Calculated properties

Q: What does MACE-MPA-0 (machine-learned potential) give for hexagonal Rb3Sb (P6_3/mmc, #194) (uniaxially strained by -4.5% along [1-100])?
A: The energy relative to the unstrained cell is 3.601 meV/atom and the uniaxial stress, positive in tension is -0.542 GPa.

Task: estimate the PET-MAD-S 1.6+D3(BJ) (machine-learned potential) result for ordered WS0.25Se1.75 (P3m1, #156) (uniaxially strained by +1.2% along [1-100]).
Answer: energy relative to the unstrained cell 1.763 meV/atom and uniaxial stress, positive in tension 2.246 GPa

Q: What does PET-OMat-S (machine-learned potential) give for rutile TiO2 (P4_2/mnm, #136) (uniaxial ε_[100] = +2%, ε_⊥ = 0)?
A: The energy relative to the unstrained cell is 3.471 meV/atom and the uniaxial stress, positive in tension is 5.178 GPa.

Q: What does PET-OMat-S (machine-learned potential) give for Ga2Al3P2As3 (Cm, #8) (under biaxial strain of +1.2% in the (001) plane)?
A: The energy relative to the unstrained cell is 2.366 meV/atom and the mean in-plane stress, positive in tension is 1.405 GPa.